First-principles data

rev-vdW-DF2//r2SCAN+rVV10 predicts that the reaction Ru(EtCp)2 → C14H17Ru* + H* (by C-H scission; Ru(EtCp)2 = bis(ethylcyclopentadienyl)ruthenium) at a full inhibitor layer of butylphosphonic acid (bound by BuPO3H2 → PC4H10O3* + ½ H2; 5.9 per nm²), less one molecule per cell, on bare Mo(110) (1.54 nm² cell) (remark: not checked against measurements; a structure isn't fully relaxed; from a constrained structure, not a true saddle; the reference layer relaxed to a lower form) has a transition-state level, with the zero of energy at the separated reactants of 4.04 eV, an activation barrier from the adsorbed state of 4.60 eV and a ΔETS = ETS(with inhibitor) − ETS(without inhibitor), best site on each surface of 6.73 eV. optB88-vdW//r2SCAN+rVV10 gives the reaction [C5H7O2]* + RuO4 → [C5H7O2]O2RuO2* at a full inhibitor layer of acetylacetone (enol) (bound by Hacac → C5H7O2* + ½ H2; 3.4 per nm²) on clean TiN(100) surface (1.78 nm² of surface per supercell) (remark: not checked against measurements) a transition-state level, with the zero of energy at the separated reactants of -0.31 eV and a reaction energy with the products still adsorbed, referenced to the separated reactants of -1.56 eV. r2SCAN+rVV10 gives the reaction [C6H5S]* + MoCl5 → Cl* + [C6H5S]MoCl4 at a full inhibitor layer of benzenethiol (bound by PhSH + OH* → C6H5S* + H2O; 2.7 per nm²) on amorphous Al2O3 with 7.2 OH/nm² (1.11 nm² of surface per supercell) (remark: not checked against measurements; a higher saddle may lie on the way; a lower path may exist; one patch of a glass that a learned potential made; the slab has a lower form; the top may be a constrained point on the way into the layer) a transition-state level, with the zero of energy at the separated reactants of -0.60 eV. HSE06-D3(BJ)//r2SCAN+rVV10 predicts that the reaction Ru(tmm)(CO)3 → Ru(tmm)(CO)2* + CO (Ru(tmm)(CO)3 = tricarbonyl(trimethylenemethane)ruthenium) at a full inhibitor layer of butanethiol (bound by BuSH + OH* → C4H9S* + H2O; 3.1 per nm²) on amorphous Ta2O5 with 4.7 OH/nm² (1.27 nm² of surface per supercell) (remark: not checked against measurements; from a constrained structure, not a true saddle; one patch of a glass that a learned potential made; the slab has a lower form) has a transition-state level, with the zero of energy at the separated reactants of 1.19 eV, an activation barrier from the adsorbed state of 1.86 eV and a ΔETS = ETS(with inhibitor) − ETS(without inhibitor), best site on each surface of 0.54 eV. rev-vdW-DF2//r2SCAN+rVV10 predicts that the reaction O-[C3H9Si]* + MoO2Cl2 → O-MoOCl2(O[C3H9Si])* at a full inhibitor layer of (dimethylamino)trimethylsilane (bound by SiMe3(NMe2) + H* → SiC3H9* + C2H7N; 2.5 per nm²) on α-cristobalite SiO2(101) with 4.9 single silanols per nm² (1.63 nm² cell) (remark: not checked against measurements) has a transition-state level, with the zero of energy at the separated reactants of 1.60 eV, an activation barrier from the adsorbed state of 1.90 eV and a reaction energy with the products still adsorbed, referenced to the separated reactants of -0.34 eV. rev-vdW-DF2 on r2SCAN+rVV10 geometries gives the reaction Si-CH3 + HBr → Si-Br + CH4 of one molecule with one Si-CH3 bond in a-SiCN:H with 39 at.% H (modeled as Si36N22C28H54) (minimum encountered when sampling such bonds) (remark: barely checked against measurements; the glass is a bond-switching model; probably about 0.2 eV too low, to judge by coupled cluster on molecules; a higher saddle may lie on the way) an ETS (vs. free gas + empty glass) of 0.43 eV. r2SCAN+rVV10 gives the reaction [C5H7O2]* + WF6 → F* + [C5H7O2]WF5 at a full inhibitor layer of acetylacetone (enol) (bound by Hacac + NH2* → C5H7O2* + NH3; 3.4 per nm²), less one molecule per cell, on a-Si3N4 with 4.3 NH2/nm² and 4.3 NH/nm² (1.16 nm² of surface per supercell) (remark: not checked against measurements; from a constrained structure, not a true saddle; its edge-sharing tetrahedra may be unusually reactive; one patch of a glass that a learned potential made; the slab has a lower form) a transition-state level, with the zero of energy at the separated reactants of 1.93 eV and an activation barrier from the adsorbed state of 2.41 eV. RPBE//r2SCAN+rVV10 predicts that the reaction SiH3(g) + H* → SiH4(g) (abstraction by a radical) at a surface Si atom at a step's edge on H-terminated Si(001)-(2×1) stepped surface whose SB step edges are not rebonded (slab model with a 4.73 nm² lateral cell) (remark: r2SCAN+rVV10 missed its lab check on barriers; a barrierless path may exist) has a ΔE‡ measured from the infinitely separated reactants of 0.20 eV and a barrier for the back reaction of the adsorbed products of 0.56 eV. optB88-vdW//r2SCAN+rVV10 predicts that the reaction [C6H5S]* + Hf(NMe2)4 → NMe2* + [C6H5S]Hf(NMe2)3 (Hf(NMe2)4 = tetrakis(dimethylamido)hafnium) at a full inhibitor layer of benzenethiol (bound by PhSH + OH* → C6H5S* + H2O; 4.2 per nm²), less one molecule per cell, on amorphous HfO2 with 6.7 OH/nm² (1.19 nm² of surface per supercell) (remark: not checked against measurements; from a constrained structure, not a true saddle; one patch of a glass that a learned potential made; the true top may be higher) has a transition-state level, with the zero of energy at the separated reactants of -0.91 eV and an activation barrier from the adsorbed state of 0.24 eV. rev-vdW-DF2//r2SCAN+rVV10 predicts that the reaction O-H* + AlMe2(OiPr) → O-AlMe2* + iPrOH (AlMe2(OiPr) = isopropoxodimethylaluminium) on Cu2O(100) with 5.6 bridging OH per nm² (a model of copper's native oxide) (1.43 nm² cell) (remark: r2SCAN+rVV10 missed its lab check on barriers) has a transition-state level, with the zero of energy at the separated reactants of -1.00 eV. optB88-vdW//r2SCAN+rVV10 gives the reaction Ru(tmm)(CO)3 → Ru(tmm)(CO)2* + CO* (Ru(tmm)(CO)3 = tricarbonyl(trimethylenemethane)ruthenium) at a full inhibitor layer of aniline (bound by aniline → C6H6N* + ½ H2; 2.0 per nm²) on clean Co(0001) surface (1.47 nm² of surface per supercell) (remark: not checked against measurements; the inhibitors move aside, over an unknown barrier; the top may be a constrained point on the way into the layer) a transition-state level, with the zero of energy at the separated reactants of 0.07 eV and a ΔETS = ETS(with inhibitor) − ETS(without inhibitor), best site on each surface of 2.29 eV. optB88-vdW//r2SCAN+rVV10 gives the reaction AlMe2(OiPr) → AlMe(OiPr)* + Me* (AlMe2(OiPr) = isopropoxodimethylaluminium) at a full inhibitor layer of (dimethylamino)trimethylsilane (bound by SiMe3(NMe2) → SiC5H14N* + ½ H2; 2.0 per nm²) on clean W(110) surface (1.48 nm² of surface per supercell) (remark: not checked against measurements; from a constrained structure, not a true saddle; the top may be a constrained point on the way into the layer) a transition-state level, with the zero of energy at the separated reactants of -0.01 eV and a ΔETS = ETS(with inhibitor) − ETS(without inhibitor), best site on each surface of 2.53 eV. r2SCAN+rVV10 predicts that the reaction Hf(NMe2)4 → C8H23HfN4* + H* (by C-H scission; Hf(NMe2)4 = tetrakis(dimethylamido)hafnium) at a full inhibitor layer of pyridine (bound by pyridine → C5H4N* + H*; 3.8 per nm²), less one molecule per cell, on bare (001) face of TiSi2 in the C54 structure (Strukturbericht notation) (1.57 nm² of surface per supercell) (remark: not checked against measurements; from a constrained structure, not a true saddle; its electronic state is in doubt; the slab has a lower form) has a transition-state level, with the zero of energy at the separated reactants of 0.85 eV, an activation barrier from the adsorbed state of 1.80 eV and a ΔETS = ETS(with inhibitor) − ETS(without inhibitor), best site on each surface of 3.31 eV. optB88-vdW//r2SCAN+rVV10 predicts that the reaction [C5H6O2]H* + Ru(EtCp)(dmpd) → [C5H6O2]Ru(EtCp)* + Hdmpd (Ru(EtCp)(dmpd) = (2,4-dimethylpentadienyl)(ethylcyclopentadienyl)ruthenium) at a full inhibitor layer of acetylacetone (enol) (bound by Hacac → C5H7O2* + ½ H2; 2.5 per nm²) on clean Ru(0001) surface (1.57 nm² of surface per supercell) (remark: not checked against measurements; the top may be a constrained point on the way into the layer) has a transition-state level, with the zero of energy at the separated reactants of 0.96 eV. rev-vdW-DF2//r2SCAN+rVV10 predicts that the reaction Ru(tmm)(CO)3 → Ru(tmm)(CO)2* + CO (Ru(tmm)(CO)3 = tricarbonyl(trimethylenemethane)ruthenium) at a full inhibitor layer of acetic acid (bound by AcOH + OH* → C2H3O2* + H2O; 5.7 per nm²) on native cobalt oxide, modelled as wurtzite CoO(0001) with 5.7 bridging OH/nm² (1.40 nm² of surface per supercell) (remark: not checked against measurements; from a constrained structure, not a true saddle; this method nearly closes the oxide's gap) has a transition-state level, with the zero of energy at the separated reactants of 5.06 eV, an activation barrier from the adsorbed state of 5.42 eV and a ΔETS = ETS(with inhibitor) − ETS(without inhibitor), best site on each surface of 4.15 eV. rev-vdW-DF2//r2SCAN+rVV10 predicts that the reaction O-H* + GaMe3 → O-GaMe2* + CH4 (first ligand exchange) on hydroxylated monoclinic ZrO2(-111), with 2.3 terminal OH, 2.3 bridging OH and 2.3 H2O per nm² (slab model with a 1.33 nm² lateral cell) (remark: r2SCAN+rVV10 missed its lab check on barriers) has a ΔE‡ measured from the infinitely separated reactants of -0.16 eV and a barrier for the back reaction of the adsorbed products of 1.89 eV. r2SCAN on r2SCAN+rVV10 geometries predicts that the reaction Si-CH3 + HBr → Si-Br + CH4 of one molecule with one Si-CH3 bond in organosilicate glass (SiCOH) with two methyl groups to three Si (modelled as Si27C18O45H54) (at one 1.83 Å bond picked as typical, with the attacked Si bonded to 3 O and 1 C, and the leaving C to 3 H and 1 Si at angles of 109°, 110° and 113° to the bond) (remark: barely checked against measurements; the glass is a bond-switching model; other bonds change too; probably about 0.2 eV too low, to judge by coupled cluster on molecules) has an ETS (vs. free gas + empty glass) of 1.83 eV and an activation barrier ΔE‡ referenced to the molecule's most stable precursor state at the bond of 2.03 eV. r2SCAN on r2SCAN+rVV10 geometries gives the reaction In-O + H2O → In-OH + H-O of one molecule with one In-O bond in amorphous In2O3 (at one 2.02 Å bond picked for a low transition state, with the attacked In bonded to 6 O, and the leaving O to 3 In at angles of 98° and 138° to the bond) (remark: barely checked against measurements; a learned potential made the glass; other bonds change too; probably about 0.2 eV too low, to judge by coupled cluster on molecules; the search is unsure in glasses with a metal; the attacked bond doesn't fully break) an ETS (vs. free gas + empty glass) of 0.33 eV and an activation barrier ΔE‡ referenced to the molecule's most stable precursor state at the bond of 0.47 eV. rev-vdW-DF2//r2SCAN+rVV10 predicts that the reaction O-[C4H12NSi]* + TiCl4 → O-TiCl3* + [C4H12NSi]Cl* at a full inhibitor layer of bis(dimethylamino)dimethylsilane (bound by SiMe2(NMe2)2 + H* → SiC4H12N* + C2H7N; 2.0 per nm²), less one molecule per cell, on amorphous TiO2 with 4.1 OH/nm² (1.46 nm² of surface per supercell) (remark: not checked against measurements; one patch of a glass that a learned potential made) has a transition-state level, with the zero of energy at the separated reactants of 0.15 eV, an activation barrier from the adsorbed state of 0.99 eV and a reaction energy with the products still adsorbed, referenced to the separated reactants of -0.65 eV.